Computed values

A neutral Mg-on-Ag antisite in CsMgAgS2 (space group Cmme) (30-atom cell) was studied in r2SCAN+D3(BJ), where its calculated widest gap near the Fermi level equals 2.357 eV and its calculated gap between filled and empty levels equals 0.000 eV. Within HISS, YWO4 (space group C2/c) is found to have a density of states within about 0.4 eV of the Fermi level of 0.190 states/eV per atom. Within DFT-HSE06, a neutral Ga-on-Al antisite (site 5 of 5) in GaAl5P2As4 (space group P3m1) (48-atom cell, from the pure elements) (remark: doubtful: it includes the strain energy of another functional's geometry) is found to have a formation energy of 0.43 eV. Within DFT-PBEsol, Pt3Al (space group P4/mbm) is found to have a density of states within about 0.4 eV of the Fermi level of 0.530 states/eV per atom. Within vdW-DF3-opt1, neutral Sb_{P} in La2Pt2SbP (space group P3m1) (24 atoms per supercell, pure elements as reference) (remark: doubtful: it includes the strain energy of another functional's geometry) is found to have a formation energy of 0.28 eV. The (1 0 0) facet of NaBaAgSnSe4 (space group I-4) (3.7 Å thick film) was studied in DFT-r2SCAN, where its surface energy equals 0.29 J/m2. Neutral Cs_{i} in CsKSeF6 (space group P312) (27-site supercell) was studied in DFT-PBEsol, where its net spin moment of the cell equals 1 μB and its largest spin moment on one atom equals 0.094 μB. Within MS1, ZrNb2V3Ir2 (space group C2) is found to have a density of states within about 0.4 eV of the Fermi level of 0.750 states/eV per atom. Within DFT-HSE06, orthorhombic V2O5 (space group Pmmn) is found to have a calculated widest gap near the Fermi level of 3.419 eV and a calculated gap between filled and empty levels of 3.419 eV. In experiments on it, the band gap is 2.23 eV. Within HISS, a neutral Sn vacancy in Ca2La3Sn3 (space group P63/mcm) (32-atom cell) (remark: doubtful: the average over energy may be far from the value at the Fermi level itself, and can even change the other way) is found to have a density of states within about 0.4 eV of the Fermi level of 0.419 states/eV per atom. A (110) film of Ca3SnSe4 (about 12 Å thick ({100} on the underlying cubic axes), with Cd for the outermost Ca) was studied in DFT-PBEsol, where its calculated band gap equals 0.00 eV. HfTi4N4 (space group I4/m) was studied in DFT-PBEsol (remark: without LO-TO splitting), where its highest zone-center phonon frequency equals 589 cm-1. Within HSE06+D3, an isolated sheet of InSiS3 (space group C2/m) (1 ML) (remark: doubtful: this method may have relaxed the cell to another structure than the given one) is found to have a calculated smallest direct gap of 2.172 eV and a hole mass (harmonic mean over directions) of 0.774 m_e. The (1 0 0) facet of Pd2CuAl (space group I4/mmm) (12.0 Å thick film) was studied in MS0, where its work function equals 4.59 eV. Within DFT-HSE06, the (100) surface of CsMgBi (space group P4/nmm) (10.0 Å film) is found to have a calculated smallest direct gap of 1.127 eV. Within DFT-HSE06, CuHfNS (space group R-3m) is found to have a calculated widest gap near the Fermi level of 1.867 eV and a calculated gap between filled and empty levels of 1.867 eV. The (110) surface of half-Heusler TiIrAs (space group F-43m) (8.3 Å film) was studied in vdW-DF3-opt1 (remark: doubtful: it includes the strain energy of another functional's geometry), where its surface energy equals 1.98 J/m2. Within PET-MAD-S 1.6 (machine-learned potential), a neutral Ge-on-Al antisite in BaAlGe (space group P-6m2) (24-atom cell, from the pure elements) is found to have a formation energy of 0.04 eV. Within BEEF-vdW, LiCe2O3H (space group Immm) is found to have a density of states within about 0.2 eV of the Fermi level of 1.196 states/eV per atom, a spin polarisation near the Fermi level of 91.80 % and a largest spin moment on one atom of 0.888 μB. Within DFT-HSE06, Cd_{Ga} in WCr4Ga (space group F-43m) (1 out of 4) is found to have a substitution energy of 1.60 eV. Within DFT-PBEsol, the (100) surface of RhCo (space group I41/amd) (3.6 Å film) is found to have a surface energy of 2.68 J/m2. S_{O} (4-fold site) in T′-type La3Ni2O6 (1 out of 18) was studied in DFT-r2SCAN, where its density of states within about 0.4 eV of the Fermi level equals 0.152 states/eV per atom, its spin polarisation near the Fermi level equals -41.51 %, its net spin moment of the cell equals 6.364 μB and its largest spin moment on one atom equals 1.252 μB. Within LDA (VWN), the (0 0 1) facet of MnSi2 (space group I4/mmm) (7.3 Å thick film) is found to have a density of states within about 0.2 eV of the Fermi level of 0.935 states/eV per atom and a largest spin moment on one atom of 0.000 μB. The (1 1 0) facet of ZrIrPdAl (space group F-43m) (9.0 Å thick film) was studied in HLE17, where its work function equals 4.35 eV.